DFT results

rutile TiO₂
functional: r²SCAN+D3(BJ)
lowest zone-centre optic mode frequency (negative when imaginary): 87.00 1/cm
mean clamped-ion dielectric constant: 6.992
mean long-wavelength refractive index: 2.644
birefringence (ne − no): 0.221
expt.: electronic permittivity = 7 (rutile, single crystal, direction not clearly stated), refractive index = 2.616 (rutile, at 589 nm, lower of two principal indices), size of the birefringence = 0.287 (rutile, mean value)

SrAg2Si2 [I4/mmm], +1% biaxial strain in the (001) plane
functional: PET-OMAD-S (machine-learned potential)
lowest zone-centre optic mode frequency (negative when imaginary): 81.32 1/cm